Simulation summary

Compound	Space group	Functional	Result
WMo$_{2}$Mn$_{5}$B$_{2}$	No. 127	DFT (r2SCAN)	μ_Mo -0.06 Bohr magnetons; μ_B -0.03 Bohr magnetons
Na2ThPuTe4	P2/m	r²SCAN+rVV10	μ_Th 0.12 Bohr magnetons; μ_Pu 5.32 Bohr magnetons
Mn$_{5}$ZnGa$_{4}$	No. 123	DFT (r2SCAN)	μ_Zn -0.11 Bohr magnetons
Gd$_{5}$Fe$_{2}$B$_{6}$	No. 166	DFT (r2SCAN)	μ_Fe -1.71 Bohr magnetons
Li$_{2}$WF$_{6}$	No. 136	r²SCAN+U	μ_W 0.93 Bohr magnetons
Na3Ce2NpTe6	C2/m	r²SCAN+rVV10	μ_Ce 1.06 Bohr magnetons; μ_Np 3.82 Bohr magnetons
La$_{3}$MnS$_{6}$	No. 36	r²SCAN+rVV10	μ_Mn 3.54 Bohr magnetons
BaEuMgAs$_{2}$	No. 36	r²SCAN+rVV10	μ_Eu 6.81 Bohr magnetons